LDA predicts that Ga-doped tetragonal (P42/nmc) Hf0.5Zr0.5O2 with Ga on 12.5% of cation sites and compensating vacancies on 3.12% of O sites (clamped to the polar phase's (111) plane at -2% biaxial strain, in its own lowest orientation, one quasi-random Hf14Zr14Ga4O62 cell) (remark: the same calculation in r2SCAN+rVV10 missed its lab check; the tetragonal cell is distorted, and is tetragonal only on average; linear only in small fields) has a mean static dielectric constant at fixed strain of 25.0, a clamped out-of-plane static dielectric constant, with the fourfold axis tilted about 55° from the normal of 26.4, a lowest principal static dielectric constant at constant strain of 23.2, a middle eigenvalue of the static dielectric tensor at fixed strain of 24.2 and a largest principal static dielectric constant at fixed strain of 27.7.